First-principles data

amorphous In-Ga-Zn oxide (In:Ga:Zn = 1:4:1), Ga atom (bonded to 5 O at 1.87 to 1.98 Å), defect-free, quenched sample 4 / LAK on r2SCAN geometries (remark: such values missed their lab check; a learned potential made the glass) / quadrupole coupling C_Q of ⁷¹Ga: 9.4 MHz
alpha-quartz SiO2 (P3221), (Ge_Si–v_Si) defect complex, in its lowest form at each charge / DFT-HSE06 (remark: depends on the cell's size; the supercell may bias an open shell's anisotropy; not checked against measurements) / transition level above the valence band top at a hydrostatic volume change of -1.5% (0/-1): 3.702 eV / transition level above the valence band top at a hydrostatic volume change of +1.5% (0/-1): 3.996 eV / transition level above the valence band top at -2% biaxial strain in the (001) plane (0/-1): 3.286 eV / transition level above the valence band top at -1% strain under uniaxial stress along [100] in the most favourable orientation (0/-1): 3.583 eV / transition level above the valence band top at +1% strain under uniaxial stress along [100] in the most favourable orientation (0/-1): 3.914 eV
OH-covered β-Ga2O3(010) (terminal hydroxyl density 5.8 nm⁻², bridging hydroxyl density 5.8 nm⁻²), adsorbed product of the step O-H* + O-GaMe2* → (O)2GaMe* + CH4 (earlier: GaMe3 binds at O-H and loses Me as CH4), coverage 0.73 per nm² / r2SCAN on r2SCAN+rVV10 geometries (remark: the product may have lower forms) / shift of the vacuum level by the adsorbate (relative to the adsorbate-free surface): 0.19 eV
GaN(10-10) with OH singly capping each uppermost Ga and H singly capping each uppermost N, at an adsorbed HF loading of 1.0 per nm², 0.99 nm² cell / r2SCAN+rVV10 (remark: a rebuilt layer, which a real surface needn't reach) / mean Bader charge before the modification (surface Ga bonded to 1 F of the added atoms): 1.75 e / mean Bader charge after the modification (surface Ga bonded to 1 F of the added atoms): 1.84 e / mean length of the intact back bonds to N before the modification (surface Ga bonded to 1 F of the added atoms): 1.943 Å / mean length of the intact back bonds to N after the modification (surface Ga bonded to 1 F of the added atoms): 1.916 Å
zircon (ZrSiO4), (N_O–Y_Zr) defect complex, charge 0, spin 1, about Cs symmetry / PBEsol on HSE06 geometries (remark: such values missed their lab check; not corrected for spin contamination; values under 150 MHz may be the supercell's) / zero-field splitting D (spin-spin part only): 35322 MHz / size of the zero-field splitting E (spin-spin part only): 33 MHz
gaseous CH2BrI, name: bromoiodomethane / binary-encounter-Bethe (BEB) theory on G0W0 levels//ωB97X-D3(BJ) (remark: not checked against measurements) / total electron-impact ionization cross section at 70 eV: 12.5 Å² / total electron-impact ionization cross section at 100 eV: 11.6 Å² / total electron-impact ionization cross section at 200 eV: 8.56 Å² / total electron-impact ionization cross section at 500 eV: 4.76 Å² / total electron-impact ionization cross section at 1000 eV: 2.82 Å²
reaction NiCl* → Ni* + Cl* on Ni-terminated δ-Ni2Si(100) (axes b < a < c) precovered with 15.3 Si per nm², 1.05 nm² cell / r2SCAN+rVV10//rev-vdW-DF2 (remark: the same calculation in rev-vdW-DF2 missed its lab check on clean surfaces' barriers; the barrier may be far too high, as the path may not begin at the reactant's lowest pose) / reverse activation barrier from the separately adsorbed products: 0.91 eV / energy of the transition state less that on the clean surface, both relative to the gas: 0.27 eV
transition state for hydrogen diffusion into stepped rhodium(211), the most weakly bound atom of an adsorbed layer of 15.5 H atoms/nm² (11 per cell), with the others left on the surface, between its most stable site on the surface and that up to 2.15 Å deep / rev-vdW-DF2 / largest displacement of a host atom (in the cell, from all its H atoms together): 0.20 Å / strain energy of the host lattice (in the cell, from all its H atoms together): 0.51 eV
HfZrO4 (Pc), Sc on Hf's site next to a vacancy of O, on the O site with 2 Hf + 2 Zr neighbours at a mean 2.19 Å, net spin 1 μB at charge -2 and 0 μB at charge -3, in a metastable form at charge -3 / HISS (remark: the pair isn't bound at some charges; such values missed their lab check) / vertical photoionization energy (electron release from charge -3): 0.99 eV
In(C2H5)F2 + Zn(C2H5)2 → In(C2H5)2F + Zn(C2H5)F TS (ligand exchange, gas phase), singlet path / ωB97X-D3(BJ) / magnitude of the imaginary frequency: 90 cm-1 / In-C distance (additional bond between the two reactants): 2.70 Å / In-C Mayer bond order (additional bond between the two reactants): 0.19 / F-Zn distance (additional bond between the two reactants): 2.43 Å / F-Zn Mayer bond order (additional bond between the two reactants): 0.12 / total Hirshfeld charge on the first reactant's atoms: 0.00 e
hydrolytic cleavage of the titanium–oxygen bond of the TiO2 model compound TiF3-OTi(OH)3 by H3O⁺ in aqueous acid, 3 further explicit waters, etchant at 1 mol/L, hydrolysis / r2SCAN-D4/SMD//B3LYP-D4 (remark: this method missed its lab check; the metal has fewer neighbors than in many solids, so may react far more easily than its film; the metal may hold too few waters; ωB97M-V's barriers on metals are below measured ones; forms with a further bridge, which can be much lower, were left out) / Gibbs energy barrier at 25 °C (largest rise from the reactants or any minimum reached first): 62.0 kJ/mol / log10 of the Eyring rate per bond in s⁻¹ (25 °C, 1 mol/L of etchant): 1.9
alpha-Al2O3 (R-3c), Ca on Al's site next to a vacancy of Al, charge -3, spin 1/2, about C1 symmetry, nucleus: O with 3 Al at 1.79 to 1.91 Å, 2.2 Å from the atom with the most spin / r2SCAN on HSE06 geometries (remark: in a test radical the isotropic part was over 25% off the all-electron value) / isotropic ¹⁷O hyperfine coupling a: -70.1 MHz / axial ¹⁷O hyperfine coupling b (A∥ = a + 2b): -41.4 MHz